Calculated properties

Task: estimate the transition-state theory on rev-vdW-DF2//r²SCAN+rVV10 (no better than guessing on published processes) result for the initial uptake of isopropoxodimethylaluminium with no inhibitor on bare Mo(110) versus amorphous SiO2 with 4.1 OH per nm² (precursor at 10 Pa) (remark: this method missed its lab check on sticking probabilities; first steps on ideal surfaces, not a film's selectivity; one patch of a glass that a learned potential made; the reference surface relaxed to a lower form; the slab has a lower form; this approach missed its lab check on selectivity; uptake on Mo(110) may be too high; uptake on SiO2 may be too high).
Answer: log10 of the ratio of the uptake rate on Mo(110) to that on SiO2 at 150 °C 0.0, log10 of the ratio of the uptake rate on Mo(110) to that on SiO2 at 250 °C 0.0 and log10 of the ratio of the uptake rate on Mo(110) to that on SiO2 at 350 °C 0.0